low-density amorphous InGaZnO₄ (5.53 g/cm³), O atom (bonded to 1 Ga and 2 Zn; 3.23 Å from the defect) at an O vacancy (charge +2; the missing O was bonded to 1 In, 1 Ga and 1 Zn; nearest metals Ga at 1.8 Å, Zn at 1.8 Å, In at 2.2 Å, Zn at 2.8 Å and Zn at 3.3 Å)
functional: DFT-r2SCAN
remark: such values missed their lab check; a learned potential made the glass
¹⁷O C_Q: 4.54 MHz
quadrupolar asymmetry: 0.70